Computed values

According to LDA, rocksalt tin monocarbide has a density of states within about 0.2 eV of the Fermi level of 0.422 states/eV per atom, a mean Fermi velocity of 6.400 10⁵ m/s, a shear modulus (Hill average) of 106.8 GPa, a Young's modulus (Hill average) of 260.2 GPa, an elastic constant C11 of 262.6 GPa and an elastic constant C12 of 99.80 GPa.